First-principles data

When K₂AlH₅ in #123 is calculated with HSEsol, the calculated energy band gap is 3.15 eV.

When Be31InTe32 in P-43m is calculated with DFT (r2SCAN), the mass per unit volume is 5.01 g/cm^3, the decomposition energy (negative if stable) is 31 meV/atom, the cohesion energy is 3.44 eV/atom and the D(EF) is 0.00 per eV per atom.

We ran hybrid DFT (HSE06) on Ti₅Fe₂Ru₈Sn₂Si₃ in #12 and found that its Heyd–Scuseria–Ernzerhof (HSE06) bulk modulus B is 253 GPa, its HSE06 shear modulus G is 157 GPa and its modulus of elasticity (HSE06) is 390 GPa.

When AlSiAs in #156 is calculated with DFT (r2SCAN), the net magnetization is 0.00 μB per atom.

We ran DFT (r2SCAN) on Li₄Sr₄Sb₃As in #6 and found that its formation energy per atom is -1.14 eV/atom.

We ran DFT (r2SCAN) on Ru4Rh5 in I4/mmm and found that its elongation ratio of the Wulff shape is 1.03, its flatness of the equilibrium crystal shape is 1, its percentage area of the main crystallographic form in the equilibrium habit is 57 %, its area-averaged γ of the equilibrium crystal shape (ECS) is 2.65 J/m2, its E_form (5 nm NP) is 0.304 eV/atom and its degree of sphericity of the equilibrium crystal habit is 0.94.

When Pt₆Si₅ in #11 is calculated with DFT (r2SCAN), the incompressibility is 198 GPa.

When Pd3Cu in I4/mmm is calculated with DFT (r2SCAN), the average volume per atom is 14.2 Å3/atom.

When CsLaTe₂ in #166 is calculated with r2SCAN+rVV10, the net magnetization is 0.00 μB per atom.

We ran DFT (r2SCAN) on Th2Cu3Ag in P6/mmm and found that its G is 32 GPa and its E-modulus is 86 GPa.

We ran r2SCAN+rVV10 on Ba3SiO in R-3 and found that its formation energy per atom is -1.21 eV/atom.

We ran DFT (r2SCAN) on the (310) surface of Pt3InN in Pm-3m (remark: perhaps lowered by a distortion) and found that its surface energy γ is 0.31 J/m2.

When LiMg3Ga3Te8 in Pc is calculated with DFT (r2SCAN), the net magnetization is 0.00 μB per atom.

When PbLa₇GaAl₇O₂₄ in #146 is calculated with r2SCANh, the calculated band gap including spin-orbit coupling is 1.48 eV.

When Sc₅SbSe₄ in #71 is calculated with DFT (r2SCAN), the incompressibility is 83 GPa.

When Li₂CaZrF₈ in #119 is calculated with hybrid DFT (HSE06), the calculated direct band gap is 8.85 eV, the mass per unit volume is 3.24 g/cm^3 and the decomposition energy (negative if stable) is 14 meV/atom.